DFT results

compound  symmetry  functional  result
half-Heusler CdLiSb  -  r²SCAN, of the electrons alone, at long wavelengths  birefringence 0.000; refraction index 3.509
Li2HgO2  I4/mmm  r²SCAN+rVV10  calculated band-gap energy 3.01 eV
tetragonal ZnSrCl4  I4_1/a  DFT-HSE06  calculated direct gap Eg^dir 5.96 eV
tetragonal Sn2Li  P4/mmm  r²SCAN, from the optical spectrum  plasma frequency ωp of the free electrons 8.18 eV